Calculations on Zr₂SSe₂Te (Cm) (-1% uniaxial strain along [010]) with rev-vdW-DF2 yield a mean density of states in a window of roughly ±0.2 eV centred on E_F of 0.138 states/eV per atom, an E(ε) − E(0) of 0.827 meV/atom and a tension-positive uniaxial stress of -0.868 GPa.
With HISS, we obtain for Ta₃Ti₂ (I4/mmm) a mean density of states in a window of roughly ±0.2 eV centred on E_F of 1.427 states/eV per atom.